r2SCAN gives B8F32Ga7Ru (space group P1) a formation energy of -2.5 eV per atom.
r²SCAN+rVV10 gives KInTe2 (space group I4/mcm) a formation energy of -0.9 eV per atom.
r²SCAN+U gives CoGeNa2O4 (space group Pmn21) a formation energy of -1.8 eV per atom.
r2SCAN gives CdZn3S4 (space group P-43m) a formation energy of -0.9 eV per atom.
r2SCAN predicts that Ge2Hf2Nb (space group P4/mbm) has a formation energy of -0.7 eV per atom.
r2SCAN gives HoO4Sb (space group P-1) a formation energy of -2.6 eV per atom.
LDA predicts that B6BaNi12 (space group R-3m) has a formation energy of -0.4 eV per atom.
r²SCAN+rVV10 predicts that La2Ag2Sn3 (space group Cmcm) has a formation energy of -0.7 eV per atom.